First-principles data

AmCl2 (No. 14) by DFT (PBEsol) → magnetic moment per atom 2.33 μB per atom
CuFe4V4Zn3 (No. 107) by r2SCAN meta-GGA (remark: doubtful) → electronic DOS in a window of about ±0.4 eV centered on the Fermi energy 0.630 states/eV per atom, near-E_F spin polarization -25.02 %, maximum site-projected spin moment 2.165 Bohr magnetons
KCuC2N2 (R-3m) by DFT (PBEsol) → elastic stiffness constant C44 0.22 GPa
Au4Cu5Ta (No. 12) by r2SCAN meta-GGA → ΔH_f -0.01 eV atom⁻¹